Calculated properties

C3 S2 (space group Cmce), at 0.5 GPa / PET-OMAD-S+D3(BJ) (machine-learned potential) (remark: doubtful: it relaxed to a cell whose proportions differ from the given one's by over 8%; without LO-TO splitting) / top zone-centre optical mode 2163 cm-1
InGa2P3 (space group C222) / PBEsol (remark: without LO-TO splitting) / top zone-centre optical mode 368 cm-1
In1 O2 Rb1 (space group R$\bar{3}$m) / PET-OMAD-S (machine-learned potential) (remark: without LO-TO splitting) / top zone-centre optical mode 457 cm-1
C1 Hf1 Zr3 (space group Pm$\bar{3}$m) / PET-OMAD-S (machine-learned potential) (remark: without LO-TO splitting) / top zone-centre optical mode 540 cm-1